We ran PBEsol ΔSCF on r²SCAN+rVV10 geometries on a surface Ge atom (bonded to 2 Ge, and to C of the adsorbate; level with the adsorbate-free surface's top heavy atom) beside reacted CH2 (inserted into a surface Ge-Ge bond) on adsorbate-free Ge(100) with buckled Ge-Ge dimers in a p(2×2) arrangement (at a coverage of 0.78/nm²) (remark: a 3p hole stands in for the 3d one; other products may be lower) and found that its Ge 3d5/2 binding energy (referenced to the vacuum level of the adsorbate-free surface, calibrated to one measured line) is 33.57 eV and its XPS chemical shift of Ge 3d5/2 from the substrate component is -0.25 eV.